First-principles data

r2SCAN run on substitutional P on Al sites at the Σ3 (112)[11̄0] STGB in CsCl-structured RuAl, 4.59 solute atoms/nm² (remark: the solute's site lies off the boundary plane) finished: shortest P-Ru distance = 2.35 Å, shortest P-Al distance = 2.70 Å, Bader charge of the P solute = -0.44 e, expansion normal to the boundary, relative to the clean one = -0.05 Å